Computed values

methylated a-SiO2 representing SiOCH, with surface densities of 2.8 nm⁻² for Si-CH3 and 1.4 nm⁻² for OH, inhibitor layer of acetic acid (bound by AcOH + OH* → C2H3O2* + H2O), 1.45 nm² periodic slab model
functional: HSE06-D3(BJ)//r2SCAN+rVV10
remark: r2SCAN+rVV10 missed its lab check on layers' densities and losses; another form might fill its gaps; one patch of a glass that a learned potential made; the slab may have a lower form
saturated surface coverage, with filling stopped when sites run out or the energy gain per further molecule is more than 0.6 eV below that of the first: 0.7 molecules per nm²